Simulation summary

| compound | space group | theory | hot-electron lifetime at 2 eV (G0W0) [fs] | electron inelastic mean free path λ at 2 eV in the G0W0 approximation [nm] | electron inelastic mean free path λ at 5 eV in the G0W0 approximation [nm] | G0W0 hole lifetime at 2 eV [fs] | hole λ_inel (2 eV, G₀W₀) [nm] |
|---|---|---|---|---|---|---|---|
| monoclinic SnPdAs | P2_1/c, No. 14 | G0W0 from r2SCAN | 10.9 | 5.5 | 1.3 | 8.6 | 3.2 |